formula; symmetry; system; method; remark; result
amorphous In-Ga oxide (In:Ga = 1:2); -; "O atom (of a hydroxyl; neighbours Ga at 1.83 Å (which has 4 O), In at 2.19 Å (6 O); H at 0.974 Å; 0.97 Å from the defect) at interstitial H (charge -1; as a hydroxyl; nearest metals Ga at 2.5 Å, In at 2.7 Å, Ga at 2.8 Å, Ga at 3.0 Å and In at 3.1 Å)"; HSE06 ΔSCF on r²SCAN geometries; "a learned potential made the glass; metals trap two of the electrons, and in HSE06 such forms are almost never as stable as charge +1; without the cell's charged background, about 0.2 eV higher per unit of positive charge"; core-level O 1s binding-energy shift (relative to its element's mean in the defect-free film) 1.02 eV
a 2-atom Mn cluster on bare Si(100), with buckled dimers (p(2×2)); -; lowest form found, unreacted with the surface; r²SCAN+rVV10; "this method missed its lab check; the intact adatom is only metastable"; "binding energy per atom against isolated adatoms (positive if bound) 0.10 eV; energy to detach one atom as an isolated adatom 0.21 eV"
Ni2Al3; P-3m1; isolated [10-10] wire in vacuum, 0.61 nm in diameter,, 15 atoms per repeat, as Al9Ni6; PBEsol on rescaled r²SCAN geometries; not checked against measurements; "excess energy over the bulk crystal (0 K) 1.169 eV/atom; excess energy per nominal surface area (0 K) 2.12 J/m²"
gas-phase dissociative ionization e⁻ + Sc(tBu)Cl2 → Sc(tBu)Cl + Cl⁺ + 2 e⁻; -; -; PBE0-D3(BJ)//ωB97X-D3(BJ); not checked against measurements; thermochemical threshold energy at 0 K 18.27 eV
TiC; Fm-3m; interstitial Ge; r2SCAN; "not checked against measurements; it pushes an atom of C off its site"; solution energy (against bulk Ge) 6.32 eV
C absorbed interstitially just beneath the RuAl(110) surface with Al/Ru termination; -; 1.3 C atoms/nm², most stable site 2.15 to 4.3 Å deep; rev-vdW-DF2; -; "largest displacement of a host atom 0.55 Å; strain energy of the host lattice 1.26 eV"
amorphous indium zinc oxide with an atomic In:Zn ratio of 5:1; -; "In atom (bonded to 6 O; 3.88 Å from the defect) at interstitial H (charge +1; as a hydroxyl; nearest metals In at 2.6 Å, In at 2.8 Å, In at 2.9 Å, In at 2.9 Å and In at 3.1 Å)"; LAK on r²SCAN geometries; "such values missed their lab check, which had only other elements; a learned potential made the glass"; quadrupole coupling C_Q of ¹¹⁵In 110 MHz
reaction Ir(MeCp)(cod)* → Ir(cyclo[C(CH2)CHCHCHCH])(cod)* + H* on Ir(100); -; cod: 1,5-cyclooctadiene; optB88-vdW//rev-vdW-DF2; the same calculation in rev-vdW-DF2 missed its lab check; "activation barrier from the adsorbed reactant 0.61 eV; energy of the transition state relative to the gas-phase reactant -1.10 eV"
inward diffusion of O at the Si/Ti-terminated C54-TiSi2(131) surface; -; axes a < b < c, the most weakly bound atom of an adsorbed layer of 5.4 O atoms/nm² (4 per cell), with the others left on the surface, from its most stable site up to 2.15 Å deep to that 2.15 to 4.3 Å deep; r²SCAN+rVV10 + harmonic transition-state theory on rescaled rev-vdW-DF2 geometries and vibrations; "not checked against measurements; metastable, as a structure with another adatom moved lies lower"; "log10 of the rate constant in s⁻¹ (200 °C) 3.3; log10 of the rate constant in s⁻¹ (300 °C) 5.0; log10 of the rate constant in s⁻¹ (400 °C) 6.1"
NH2 overlayer on the Al/Cu-terminated η2-CuAl(001) surface, indexed with b < c < a; -; 1.23 nm² cell; r²SCAN+rVV10//rev-vdW-DF2; "not checked against measurements; the surface itself rearranges"; "mean formation energy per adsorbate (4.1 per nm², against NH3(g) and H2(g)) -1.00 eV; mean formation energy per adsorbate (5.7 per nm², against NH3(g) and H2(g)) -0.95 eV; mean formation energy per adsorbate (8.1 per nm², against NH3(g) and H2(g)) -0.84 eV"
4H-SiC; P63mc; defect pair of O replacing C and Si on the C site (O_C–Si_C), 4H polytype, charge +1, spin 1/2, on the hexagonal site of C and the quasi-cubic site of C, about Cs symmetry, nucleus: C with 4 Si at 1.88 to 1.89 Å, 4.64 Å from the atom with the most spin; r²SCAN on HSE06 geometries; "this charge is never the stable one; in a test radical the isotropic part was over 25% off the all-electron value"; "isotropic ¹³C hyperfine coupling a 17.1 MHz; axial ¹³C hyperfine coupling b (A∥ = a + 2b) 1.45 MHz"
In–Sb oxidation by Br2(aq) in InSb modeled as the InCl2(H2O)-SbH2 cluster; -; 3 further explicit waters, etchant at 1 mol/L, multistep oxidation; PBE0-D3(BJ)/SMD//B3LYP-D4; "this method missed its lab check; rough, as its top isn't a saddle; the metal has fewer neighbors than in many solids, so may react far more easily than its film; the metal may hold too few waters; ωB97M-V's barriers on metals are below measured ones"; "Gibbs energy barrier at 25 °C (largest rise from the reactants or any minimum reached first) 17.9 kJ/mol; log10 of the Eyring rate per bond in s⁻¹ (25 °C, 1 mol/L of etchant) 9.7"
pristine (001) facet of monoclinic-phase ZrO2; -; ordered monolayer of the carboxylic acid C9H18O2 (R-COOH → RCOO* + H*, R = octyl, H* on a surface anion), 2.48 molecules per nm², 2 per cell; r²SCAN+rVV10 on rev-vdW-DF2 geometries; "this kind of calculation missed its lab check; such changes were mostly too negative; the surface may rebuild to a lower form; includes a rearrangement of the surface"; change in work function on coating (the step in the vacuum level, with no band bending) -1.42 eV
GaN; P63mc; struck N lattice atom, wurtzite structure, bonded to 4 Ga, 192-atom cell at 0 K, kicked about 3° off [10-10], 59° from pointing at a bonded neighbour, on a line that passes 0.5 Å from the Ga atom 3.7 Å ahead; r²SCAN molecular dynamics; -; "farthest excursion of the struck atom (after a recoil of 11.9 eV) 2.24 Å; farthest excursion of the struck atom (after a recoil of 14.3 eV) 3.25 Å; farthest excursion of the struck atom (after a recoil of 17.2 eV) 3.44 Å; farthest excursion of the struck atom (after a recoil of 18.8 eV) 4.04 Å; farthest excursion of the struck atom (after a recoil of 20.6 eV) 5.12 Å"
outward migration of hydrogen at Rh(100); -; the most weakly bound atom of an adsorbed layer of 10.4 H atoms/nm² (6 per cell), with the others left on the surface, from its most stable site 2.15 to 4.3 Å deep to that up to 2.15 Å deep, no tunneling; BEEF-vdW + harmonic transition-state theory on rescaled rev-vdW-DF2 geometries and vibrations; "not checked against measurements; the saddle leads to a state with another adatom moved"; "log10 of the rate constant in s⁻¹ (200 °C) 7.7; log10 of the rate constant in s⁻¹ (300 °C) 8.6; log10 of the rate constant in s⁻¹ (400 °C) 9.2"
monoclinic HfO2, space group P21/c, with Sr on 6.25% and W on 6.25% of cation sites; -; stress-free, one quasi-random Hf28Sr2W2O64 cell; HSE06; not checked against measurements; mean optical permittivity 4.33
amorphous indium gallium oxide with an atomic In:Ga ratio of 1:5; -; "H atom (neighbours Ga at 1.82 Å (which has 4 O), Ga at 1.84 Å (2 O); nearest O at 2.50 and 2.68 Å) at an O vacancy holding one H (charge -1; as H on metal; the missing O was bonded to 3 Ga; nearest metals Ga at 1.9 Å, Ga at 2.1 Å, Ga at 2.2 Å, Ga at 3.2 Å and Ga at 3.3 Å)"; LAK on r²SCAN geometries; "such values missed their lab check, which had only other elements; a learned potential made the glass; metals trap two of the electrons, and in HSE06 such forms are almost never as stable as charge +1"; "quadrupole coupling C_Q of ²H 0.043 MHz; field-gradient asymmetry η 0.44"
ordered ZnSe0.25S0.75; P-43m; vanadium replacing Zn, an ordered alloy; HSE06; "less sure for a partly filled d or f shell; the host's gap may be too narrow; this method missed its lab check"; "transition level above valence band (+1/0) 1.62 eV; transition level below conduction band (+1/0) 1.42 eV"
diffusion of the pair of substitutional Zn and a vacancy on Al sites along the Σ5 (310)[001] symmetric tilt grain boundary in L12 Al3Sc; -; -; RPBE; not checked against measurements; segregation energy from the same defect in bulk Al3Sc (negative if bound) -1.12 eV
1L AlS (GaSe type) on polar 1L Ga2S3 (α-In2Se3 type); -; 1×1 on 1×1 cells, the polar layer strained to fit, the polar layer's dipole towards GaSe-type AlS, which lies on its fourfold side; r²SCAN+rVV10; not checked against measurements; "conduction band offset (GaSe-type AlS's edge minus the polar layer's) -0.720 eV; conduction band edge of GaSe-type AlS relative to the vacuum below the polar layer -5.681 eV"
monoclinic HfO2; P21/c; Nb on Hf's site next to Sr on Hf's site, charge 0, spin 1/2, about C1 symmetry, nucleus: Hf with 7 O at 2.02 to 2.46 Å, 2.03 Å from the atom with the most spin; r²SCAN on HSE06 geometries; "this charge is never the stable one; the isotropic part lacks core polarization"; "isotropic ¹⁷⁷Hf hyperfine coupling a -20.9 MHz; axial ¹⁷⁷Hf hyperfine coupling b (A∥ = a + 2b) -0.81 MHz"
ordered In0.25Al0.75As; P-43m; Ta replacing In (Ta_In), an ordered alloy; DD-RSH-CAM; "spin-orbit coupling matters here, and is left out; less sure for a partly filled d or f shell"; "transition level above valence band (+2/+1) 0.43 eV; transition level below conduction band (+2/+1) 1.83 eV; transition level above valence band (+1/0) 0.95 eV; transition level below conduction band (+1/0) 1.31 eV"
amorphous Ga-Zn oxide (Ga:Zn = 2:1); -; "Ga atom (bonded to 5 O; 3.90 Å from the defect) at an O vacancy (charge +2; the missing O was bonded to 3 Ga; nearest metals Ga at 2.7 Å, Ga at 2.7 Å, Ga at 3.3 Å, Zn at 3.3 Å and Ga at 3.3 Å)"; r2SCAN; "not checked against measurements; a learned potential made the glass; without the cell's charged background, about 0.2 eV higher per unit of positive charge; with the core hole its sign may differ"; "initial-state Ga 1s binding-energy shift (relative to its element's mean in the defect-free film) -0.40 eV; initial-state Ga 1s binding-energy shift (relative to the same atom without the defect) -0.04 eV"
second transition state in the aqueous cleavage of the Si-Si bond of SiF3-SiH2PH2 (a cluster model of phosphorus-doped silicon) by OH⁻; -; "3 further explicit waters, etchant at 1 mol/L, associative path; at this point: Si-Si breaks"; ωB97M-V/SMD//B3LYP-D4; -; "Si-Si Wiberg bond order (bond to the leaving group) 0.22; intrinsic atomic orbital charge on the central Si 2.02 e; intrinsic atomic orbital charge on the leaving Si -0.18 e"
one C atom on free-standing graphene with a divacancy whose 4 rim atoms are replaced by N and O in turn; -; -; HSE06-D3(BJ) on r²SCAN+rVV10 geometries; "r2SCAN+rVV10 missed the one such barrier measured; changing places with one of the sheet's atoms may be far easier; partly strain, at r2SCAN+rVV10's lattice constant"; "energy relative to the free atom (at the transition state for passing through) -2.09 eV; energy relative to an adatom on the pristine sheet (at the transition state for passing through) -1.12 eV"
heavily doped ZnSe (F-43m) with 3.12% substitution of Se by I ([I] = 6.9×10²⁰ cm⁻³); -; periodic array of neutral dopants, at the undoped r2SCAN lattice, no spin-orbit coupling; LAK on r²SCAN geometries; not checked against measurements; "shift of the valence band edge on doping (aligned at the host's cores) -0.047 eV; spectral weight kept by the valence band edge 98 %; share of the valence band edge on I 1.5 %; shift of the conduction band edge on doping (aligned at the host's cores) -0.022 eV; spectral weight kept by the conduction band edge 99 %; share of the conduction band edge on I 0.9 %"
first transition state in the aqueous cleavage of the Si-O bond of Si(CH3)(OH)2-OSiH3 (a cluster model of a low-k organosilicate) by acetic acid; -; "3 further explicit waters, etchant at 1 mol/L, associative path; at this point: Si-O forms and H transfer"; B3LYP-D4/C-PCM; -; "Si-O distance (bond to the leaving group) 1.865 Å; magnitude of the imaginary frequency 440 cm-1; Si-O distance (forming bond) 1.908 Å; angle between the forming bond and the bond to the leaving group 173 degrees"
amorphous SiOCN with 11% H (modelled as Si40O40N18C10H14); -; reaction Si-C + H2S → Si-SH + H-C of one molecule with one Si-C bond, at one 1.86 Å bond picked as typical, with the attacked Si bonded to 2 O, 1 N and 1 C, and the leaving C to 2 H and 2 Si at angles of 109°, 110° and 112° to the bond, with the molecule beside it, before it reacts; r²SCAN+rVV10; the glass is a bond-switching model; "distance from the attacked Si to the leaving C 1.86 Å; distance from the attacked Si to the molecule's S 3.95 Å; distance from the molecule's S to the transferred H 1.34 Å; distance from the leaving C to the transferred H 5.80 Å"
an O vacancy near the interface of amorphous Al2O3 on monolayer MoS2; -; 4.4 Å into the amorphous Al2O3 from interface 1, at a site bonded to 3 Al; HSE06+D3(BJ); "one site in one model; one charge is only metastable; includes a wider rearrangement of the stack; not converged with the cell's size; a lower structure may be missing; this method missed its lab check"; "transition level above valence band of monolayer MoS2 (+2/+1) 2.86 eV; transition level below conduction band of monolayer MoS2 (+2/+1) -0.74 eV; transition level above valence band of amorphous Al2O3 (+2/+1) 3.60 eV; transition level below conduction band of amorphous Al2O3 (+2/+1) 1.84 eV; transition level above valence band of monolayer MoS2 (+2/0) 2.64 eV; transition level below conduction band of monolayer MoS2 (+2/0) -0.52 eV"
amorphous indium gallium oxide with an atomic In:Ga ratio of 2:1; -; "O atom (neighbours Ga at 2.03 Å (which has 5 O), In at 2.08 Å (4 O), In at 2.14 Å (6 O); 2.39 Å from the defect) at an O vacancy (charge +2; the missing O was bonded to 4 In; nearest metals In at 2.2 Å, In at 2.4 Å, In at 2.6 Å, In at 2.7 Å and In at 3.5 Å), 1 eV broadening, energy scale calibrated to ZnO's measured peak"; r²SCAN with half a core hole; "such values missed their lab check; a learned potential made the glass"; "onset of the O K-edge absorption (where the cross-section reaches 0.25 Mb) 530.73 eV; centroid of the O K-edge absorption (over 528 to 548 eV) 538.72 eV; peak energy of the O K-edge absorption (1st of 4 peaks) 532.2 eV; peak energy of the O K-edge absorption (2nd of 4 peaks) 533.7 eV; peak energy of the O K-edge absorption (3rd of 4 peaks) 541.1 eV; peak energy of the O K-edge absorption (4th of 4 peaks) 543.8 eV"
1L PbSnSSe (SnS-type, top Sn/S, bottom Pb/Se); -; in a form with the polar displacement along the diagonal, on its own relaxed lattice; r2SCAN; not checked against measurements; energy relative to the polar form 27.23 meV per 4-atom cell
bare Cu2O(111); -; "C atom (in CH3; bonded to 3 H, and to O of the surface) of reacted AlMe2(OiPr) (split into C4H10AlO (on Cu and O) and CH3 (on O)), coverage 0.81 per nm²"; r²SCAN ΔSCF on r²SCAN+rVV10 geometries; "its lab check passed, but had no case like this; another termination may be more stable; the surface is metastable, as it has a lower form; includes a rearrangement of the slab; other products may be lower; less sure, as electrons probably drifted into a level that the hole pulls down"; core-level C 1s binding energy (from the vacuum level of the adsorbate-free surface, calibrated to one measured line) 291.41 eV